tetragonal (P42/nmc) Hf0.5Zr0.5O2 with Ge on 3.12% of the cation sites and uncompensated vacancies on 1.56% of the O sites, stress-free, one quasi-random Zr16Hf15GeO63 cell by r2SCAN (remark: not checked against measurements; the tetragonal cell is distorted, and is tetragonal only on average) -> shortest edge length of the pseudo-cubic unit cell 5.083 angstrom, intermediate pseudocubic lattice constant 5.088 angstrom, largest pseudocubic lattice parameter 5.212 angstrom
monoclinic HfO$_{2}$ (P21/c), epitaxial constraint: polar phase (101), biaxial strain +1%, orientation chosen by lowest energy for this phase by PBEsol (remark: not checked against measurements; the monoclinic phase is strongly distorted) -> energy relative to the polar o-phase (Pca2_1) film 71.4 meV per formula unit
amorphous SiO2 with 4.1 OH per nm², reaction O-H* + Hf(MeCp)2Me2 → O-Hf(MeCp)Me2* + MeCpH (Hf(MeCp)2Me2 = dimethylbis(methylcyclopentadienyl)hafnium), 1.45 nm² cell by optB88-vdW//r2SCAN+rVV10 (remark: not checked against measurements; one patch of a glass that a learned potential made; the slab has a lower form) -> final-state energy with products adsorbed, relative to reactants at infinite separation -1.47 eV, ΔE, separated reactants → separated products -0.50 eV, E$_{des}$ of the gaseous product 0.97 eV
bare a-InGaZnO$_{4}$, O atom (bonded to C, and to Ga of the surface) of intact adsorbed CO2, adsorbed at an areal density of 0.86/nm² by r2SCAN+rVV10 (remark: one small patch, and a learned potential made the glass; a bond of the surface opens) -> bond length d(O-C) 1.31 angstrom, adsorbate–surface O–Ga bond length 1.85 angstrom, vertical offset Δz from the highest non-H atom of the pre-adsorption surface -0.2 angstrom
MoCp(CO)2(NO) adsorbed on Mo(110) precovered with 11.4 O per nm², A = 1.75 nm² by rev-vdW-DF2 (remark: this method missed its lab check on clean surfaces; the layer rearranges into a higher form than its reference, and a lower one may exist; an adsorbed state may be short-lived; it may split as it lands; the layer has a lower arrangement that the search missed) -> adsorption energy penalty vs. the clean surface (positive = weaker binding) 3.12 eV
pristine (100) surface of TiN, full inhibitor layer of imidazole (bound by imidazole → C3H3N2* + ½ H2), in-plane cell area 1.78 nm², areal density of 3.9 molecules/nm² by rev-vdW-DF2//r2SCAN+rVV10 (remark: r2SCAN+rVV10 missed its lab check on layers' densities and losses) -> total reaction energy of the layer divided by its number of molecules -0.90 eV, adsorption reaction energy of the weakest-bound molecule in the layer (negative = exothermic) -1.09 eV
Ru(0001) with 4.0×10¹⁴ F/cm² on its terrace, etch step *RuO2F + *F → RuO2F2(g) (the Ru is an adatom, and takes F from the terrace), cell area 1.01 nm² by RPBE//r2SCAN+rVV10 (remark: not checked against measurements; a higher saddle may lie on the way; the path was followed in a higher electronic state) -> maximum energy climb along the path through desorption, from any state to a later one 3.32 eV
Al-doped monoclinic ZrO$_{2}$ (P21/c) with Al on 12.5% of cation sites and charge-compensating vacancies on 3.12% of O sites, σ = 0, single SQS configuration, Zr$_{28}$Al$_{4}$O$_{62}$ by r2SCAN+rVV10 (remark: not checked against measurements; the polar phase is strongly distorted) -> energy above the polar orthorhombic phase (Pca2_1) -13.3 meV per formula unit
reaction C2H5* → C2H4* + H* on Si-terminated ZrSi2(021) (axes c < a < b) by harmonic transition-state theory on rev-vdW-DF2 (remark: this method missed its lab check on barriers) -> log10 of the forward rate constant in s⁻¹ at 200 °C -2.4, log10 of the forward rate constant in s⁻¹ at 300 °C 0.2, log10 of the forward rate constant in s⁻¹ at 400 °C 2.1, log10 of the backward rate constant in site⁻¹ s⁻¹ at 300 °C and unit coverages 2.1
N on O's site in amorphous In-Ga-Zn oxide (In:Ga:Zn = 10:1:1), at an O site originally bonded to Ga at 1.84 Å, Ga at 1.86 Å, Zn at 1.94 Å, Fermi level at the conduction band minimum, against ½N2 and ½O2 by HSE06 (remark: a learned potential made the glass; not checked against measurements, and a related check on crystals missed; one site in one model; includes a lasting rearrangement of the glass) -> formation energy of the defect in the +1 charge state 4.14 eV, formation energy of the defect in the -1 charge state 4.17 eV
(010) 180° domain wall in orthorhombic Pca21 ZrO$_{2}$, with the tetragonal pattern reversed and the polar layers shifted by half a cell, strained across the polar axis by 0% along a and +3% along b by r2SCAN+rVV10 (remark: not checked against measurements; the cell's two walls differ) -> domain wall energy density 275.9 mJ/m², DW motion barrier for a uniform one-step displacement of the whole wall, O confined to its cation tetrahedron 231.7 mJ/m², 0 K critical field E$_{c}$ for uniform domain wall translation without oxygen leaving its cation tetrahedron 28 MV/cm
SiMe3(NMe2) adsorbed on bare AlN(10-10), not dissociated, surface concentration 1.08E14 cm-2 by r2SCAN+rVV10 (remark: not checked against measurements; at best metastable, as a reacted form is lower in r2SCAN+rVV10) -> electronic adsorption energy ΔE$_{ads}$, exothermic negative -1.91 eV
gaseous ZrClI⁺, cation of: chloroiodozirconium by ωB97M-V//ωB97X-D3(BJ) -> multiplicity of the most stable spin state 2
bare W(110) surface, Si atom (in Cl2HSi; bonded to H and 2 Cl, and to 4 W of the surface) of reacted SiHCl3 (split into Cl2HSi (on W) and Cl (on W)), adsorbed at an areal density of 0.88/nm² by r2SCAN+rVV10 (remark: other products may be lower) -> bond length d(Si-H) 1.69 angstrom, d$_{min}$(Si–Cl) 2.06 angstrom, Si-Cl bond length (max) 2.29 angstrom, min. Si-W bond length (to surface) 2.48 angstrom, maximum Si–W bond distance to the substrate 2.98 angstrom, vertical offset Δz from the highest non-H atom of the pre-adsorption surface 1.9 angstrom
NH$_{3}$-promoted aqueous-phase hydrolysis of the Ga-As linkage in the Ga(OH)$_{2}$(H$_{2}$O)-AsH$_{2}$ cluster representing GaAs, hydrolysis in 1 M etchant with 3 extra explicit solvent waters by r2SCAN-D4/SMD//B3LYP-D4 (remark: this method missed its lab check; in ωB97M-V/SMD it lies below a neighboring minimum, so is no barrier from that side; includes the metal's uptake of water; the metal may hold too few waters) -> free energy of the second transition state (Ga–As bond breaking) relative to the isolated reactants at 25 °C 27.1 kJ/mol
Ag substituting for one Ni atom at a depth of 4.2 Å in Al/Ni-terminated NiAl(110) by rev-vdW-DF2 (remark: this method missed its lab check on pure metals) -> ΔE for host + Ag(s) → host with Ag replacing one Ni + Ni(s, ferromagnetic) 1.71 eV
lanthanum-doped GaN, hexagonal BN-like polymorph with planarity enforced, 8.33% cation-site doping, σ = 0, single SQS configuration, Ga$_{44}$La$_{4}$N$_{48}$ by HSE06 on r2SCAN+rVV10 geometries (remark: not checked against measurements) -> VBO vs. wurtzite phase, anion-site alignment 0.26 eV, CBM relative to wurtzite CBM (aligned at the anions) -0.09 eV
Si(100) (2×1) reconstructed surface with every dimer atom capped by one H, reaction Si-H* + HfCl4 → Si-Cl* + HfHCl3, supercell area of 1.18 nm² by r2SCAN+rVV10 -> Si–Cl separation at the saddle point for the bond that forms 2.27 angstrom, Hf–H separation at the saddle point for the bond that forms 1.89 angstrom, Si–H separation at the saddle point for the bond that breaks 1.91 angstrom, Hf–Cl separation at the saddle point for the bond that breaks 2.59 angstrom, lower bound on the saddle-point imaginary frequency 34 cm⁻¹, zero-point correction to the activation energy measured from the separated reactants -0.01 eV
the reaction Al(acac)Cl* → AlCl* + acac* on Al/Sc-terminated Al3Sc(111), acac: acetylacetonate by RPBE//rev-vdW-DF2 (remark: DFT didn't follow the whole path) -> barrier height from the adsorbed reactant to the transition state 1.23 eV
H-covered Ni(111) at a coverage of 28.9 H atoms/nm², starting from the clean surface, removal of one surface atom as Ni(g), cell area 0.62 nm² by r2SCAN+rVV10 (remark: not checked against measurements; an upper bound) -> minimum removal energy over the sites sampled, any ligands coming from the surface 5.63 eV
a-InZnO (In:Zn = 1:2), Zn atom (neighbours O at 1.98, 1.99, 2.03, 2.07 and 2.20 Å; nearest metal Zn at 2.78 Å; 4.38 Å from the defect) at interstitial H (charge 0; as H on metal; nearest metals Zn at 1.7 Å, Zn at 1.8 Å, Zn at 2.5 Å, Zn at 3.1 Å and In at 3.3 Å) by r2SCAN (remark: a learned potential made the glass; the structure isn't a minimum in HSE06; this form is never the stable one in HSE06) -> spin-up minus spin-down s-electron count in the atomic PAW sphere -0.003 electrons, p-electron spin moment of the atom within its PAW sphere 0.002 electrons, local d spin magnetization in the PAW sphere 0.021 electrons
one Ru atom on a free-standing octahedral (1T) PtS$_{2}$ monolayer missing one S atom from its upper face by r2SCAN+rVV10 (remark: this method missed its lab check) -> binding energy at the global-minimum site with respect to the free atom, positive if bound 4.96 eV, transition-state energy for penetration relative to the free atom -2.64 eV, relative energy of the deepest site (zero: Ru atom in its bulk) 1.71 eV, energy of the penetration transition state referenced to bulk Ru 4.03 eV, energy at the most stable site relative to an adatom on the pristine sheet -1.76 eV, transition-state energy for passing through the sheet, relative to an adatom on the pristine sheet 0.56 eV
gaseous BEt2, name: diethylboron by B2GP-PLYP-D3(BJ)//ωB97X-D3(BJ) (remark: not checked against measurements) -> ionisation energy (vertical) 7.08 eV, vertical electron affinity 0.02 eV, EA_adiab 0.18 eV, vertical detachment energy of the anion 0.38 eV
an isolated pair of neutral Sc and Ir atoms, lowest electronic state found, spin-unrestricted by scalar-relativistic r2SCAN -> N↑ − N↓ at 1.3 Å separation 0.00, N↑ − N↓ at 1.4 Å separation 0.00, N↑ − N↓ at 1.5 Å separation 0.00, N↑ − N↓ at 1.6 Å separation 0.00, N↑ − N↓ at 1.8 Å separation 0.00
gas-phase dissociation tBu-amd⁺ (rearranged) → CH3CNC(CH3)3⁺ + NtBu, parent molecule: the neutral radical of the N,N'-di-tert-butylacetamidinato ligand by ωB97M-V//ωB97X-D3(BJ) (remark: not checked against measurements) -> energy of dissociation at 0 K 3.27 eV
TiAl$_{3}$ intermetallic (I4/mmm), platinum substituting for aluminum, most favorable crystallographically distinct site, rich conditions limited only by the pure elements or spontaneous vacancies, no other intermetallics or compounds included by RPBE on r2SCAN geometries (remark: not checked against measurements) -> heat of solution of bulk platinum at the Ti-rich limit -1.35 eV, heat of solution of bulk platinum at the Al-rich limit -0.84 eV
4H-SiC, pair made of the fluorine interstitial and a carbon self-interstitial, 4H polytype, charge -2, spin 1/2, about Cs symmetry, nucleus: Si with 5 C at 1.86 to 1.95 Å, 1.87 Å from the atom with the most spin by HSE06 -> Voronoi spin population of the atom 0.001 electrons, site-projected net spin of s character (PAW sphere) -0.002 electrons, atomic p spin population ρ$_{p}$ (PAW sphere) -0.005 electrons, d-projected spin magnetization within the atom's PAW sphere 0.007 electrons
3R-MoS2 (R3m), interstitial Fe by r2SCAN+rVV10 (remark: a lower state may be missing) -> Fe local moment for q = +1 (PAW sphere) 2.70 Bohr magnetons, Fe local moment for q = 0 (PAW sphere) 1.91 Bohr magnetons, Fe local moment for q = -1 (PAW sphere) 1.23 Bohr magnetons
missing O atom with N added, near the boundary of amorphous Al$_{2}$O$_{3}$ on amorphous InGaZn$_{4}$O$_{7}$, 1.9 Å from interface 1 on the amorphous Al$_{2}$O$_{3}$ side by r2SCAN (remark: one site in one model; a lower structure may be missing; includes a wider rearrangement of the stack; not checked against measurements) -> binding energy of N relative to a free N atom (positive if bound), Fermi level at the VBM of amorphous InGaZn$_{4}$O$_{7}$ 3.00 eV, energy required to remove the N atom to a free atom, with the Fermi level at midgap of amorphous InGaZn$_{4}$O$_{7}$ 1.68 eV
cubic GaAs, pair made of a gallium-site vacancy and silicon substituting for gallium, net charge -2 e by r2SCAN -> net atomic charge from Bader analysis for one As atom 1.2 Å from the center of the defect -0.58 e, As Bader charge (mean of 2 atoms, 3.0 Å from defect centre) -0.51 e, As Bader charge (mean of 2 atoms, 3.1 Å from defect centre) -0.76 e, Ga Bader charge (mean of 2 atoms, 3.3 Å from defect centre) 0.64 e, Ga Bader charge (mean of 2 atoms, 3.4 Å from defect centre) 0.63 e, net atomic charge from Bader analysis for one As atom 4.0 Å from the center of the defect -0.53 e
the gas-phase reaction SnH2Cl2 → SnH2Cl + Cl by a collision-limit estimate on ωB97M(2)//PBE0-D3(BJ) (remark: not checked against measurements) -> log10 of the upper-bound first-order rate constant (s⁻¹) in the high-pressure limit at 200 °C -25.2, log10 of the upper-bound first-order rate constant (s⁻¹) in the high-pressure limit at 300 °C -17.8, log10 of the upper-bound first-order rate constant (s⁻¹) in the high-pressure limit at 400 °C -12.7
breakup of surface-bound SiF$_{3}$N(CH$_{3}$)$_{2}$ into surface-bound SiF$_{2}$N(CH$_{3}$)$_{2}$ and F fragments on (021)-oriented, Si-terminated C49 TiSi$_{2}$ (crystal axes chosen so that a < c < b) by RPBE//rev-vdW-DF2 (remark: DFT didn't follow the whole path; the reactant is unbound in this method, so this means little) -> barrier height from the adsorbed reactant to the transition state 0.87 eV